Ta2Nb5 [C2/m, monoclinic], point defect Va_Nb⁰ (next to 5 Nb and 3 Ta), 28-atom cell / mBEEF / average DOS within approximately ±0.4 eV of the Fermi level: 1.261 states/eV per atom
chalcopyrite CuAlS2, point defect Ti_Cu, 1 in 8 / DFT-PBEsol / substitution energy E_sub: 1.20 eV
Cu2BSe3(100) surface [Cmc2_1, orthorhombic], 16.4 Å film / DFT-r2SCAN / E_surf: 0.37 J m⁻²
ScMnSi [P4/nmm], (100) surface, 5.6 Å film / PBEsol+DMFT / largest screened d-shell local moment in the paramagnetic phase: 2.677 μB / largest instantaneous d-shell magnetic moment: 3.035 μB
Rb2PoBr6(111) surface [Fm-3m, cubic], 12.5 Å film / DFT-r2SCAN / ionization potential: 6.69 eV
Ta5Nb3Co [Imm2, orthorhombic] / PET-OMat-S (machine-learned potential) / formation energy per atom: -0.02 eV/atom
GaSb [I-4m2, tetragonal] / HSEsol / average DOS within approximately ±0.2 eV of the Fermi level: 0.335 states/eV per atom / average electron speed at the Fermi level: 13.90 10⁵ m/s
B3 MgSe, point defect Cl_Se, 1 in 27 / DFT-HSE06 / calculated width of the largest electronic gap close to E_F: 3.443 eV / calculated energy separation between the highest filled and lowest empty states: 0.000 eV [measured: undoped MgSe (zinc blende, F-43m): band gap = 4.05 eV (300 K)]
Hf3TiAl8 [R3m, rhombohedral], point defect Nb_Hf (next to 12 Al, 1 Hf and 3 Ti), 1 in 12 / TM (remark: doubtful: it includes the strain energy of another functional's geometry) / substitution energy E_sub: 0.55 eV
Y8Ge3PS4 [R-3m], neutral Y interstitial, 32-atom cell / TM / average DOS within approximately ±0.4 eV of the Fermi level: 0.275 states/eV per atom
Fe4PtPd3 [Cmmm, orthorhombic], point defect Pd_Fe⁰, 32-atom cell, from the pure elements / DFT-PBEsol / formation energy: -0.03 eV
Cs3PtO4(100) surface [I4/mmm, tetragonal], 13.5 Å film / DFT-HSE06 / work function φ: 4.50 eV
NiAs-type AlP, point defect Ti_Al, 1 in 18 / SevenNet-l3i5 (machine-learned potential) / substitution energy E_sub: -1.86 eV
In8Se5S3 [Cm, monoclinic] / GW (G0W0 from r2SCAN) / calculated energy band gap: 1.54 eV
PtRhNiAl3 [I4/mmm, tetragonal] / OFR2 / average DOS within approximately ±0.4 eV of the Fermi level: 0.371 states/eV per atom
La3MnGaSe7 [P6_3, hexagonal], point defect Va_Se⁰ (site 2 of 3), 24-atom cell / DFT-r2SCAN (remark: not the ground state) / net μ_spin per cell: 10 μB / highest spin magnetic moment among all atomic sites: 4.350 μB
Cs2TeCl4I2 [I4/mmm], (101) surface, 18.8 Å film / optPBE-vdW (remark: doubtful: it includes the strain energy of another functional's geometry) / E_surf: 0.15 J m⁻²
BC2V6 [R-3, rhombohedral] / r2SCAN-L / average volume per atom: 11.0 Å³ per atom
Rh2In2Sn [P4/mbm], Ge substituting for Sn, 1 in 6 / DFT-r2SCAN / average DOS within approximately ±0.4 eV of the Fermi level: 0.426 states/eV per atom
K2TeBr4I2 [I4/m, tetragonal], point defect I_Te⁰, 36-atom cell, from the pure elements / LAK (remark: doubtful: it includes the strain energy of another functional's geometry) / formation energy: 2.43 eV
Be2Cl3I [Cm, monoclinic], point defect Va_Cl⁰ (site 1 of 3), 36-atom cell / HSE06+D3 / calculated width of the largest electronic gap close to E_F: 2.701 eV / calculated energy separation between the highest filled and lowest empty states: 2.701 eV / net μ_spin per cell: 1 μB / highest spin magnetic moment among all atomic sites: 0.173 μB
CaRuSn, slab cut parallel to the (100) plane, about 9 Å thick (on the ordered crystal's own axes), with Cd for the outermost Ca / DFT (LDA) (remark: doubtful: a label or description may not fit the structure that was computed) / work function φ: 4.59 eV
Y6MnSn2, slab cut parallel to the (10-10) plane, about 14 Å thick (on the ordered crystal's own axes), with Pb for the outermost Sn / DFT-PBEsol / work function φ: 3.25 eV
MnCo4Ge6 [I-42m], (001) surface, 4.3 Å film / PBEsol+SOC / work function φ: 4.94 eV